Q: What does optPBE-vdW give for KVSe2(11-20) [#194] (8.7 Å film) (remark: doubtful: it includes the strain energy of another functional's geometry)?
A: The surface formation energy is 0.55 J/m2.

Q: What does r²SCAN give for AuAl [#62]?
A: The calculated band gap Eg is 0.00 eV.
When AuAl (phase not stated) is measured, the band gap is 0 eV (metallic, no gap).

Task: estimate the HSE06+D3(BJ) result for a neutral Te vacancy in Li3HTeO4 [P21/m] (36-atom cell).
Answer: calculated maximum bandgap in the neighbourhood of the Fermi energy 3.199 eV, calculated occupied-unoccupied gap 3.199 eV, net spin magnetisation per cell 2 μ_B and max. atomic spin moment ms 0.817 μ_B

Q: What does PBEsol give for Sr2MnO3F(100) [#129] (7.6 Å film) (remark: not the ground state)?
A: The surface formation energy is 0.68 J/m2.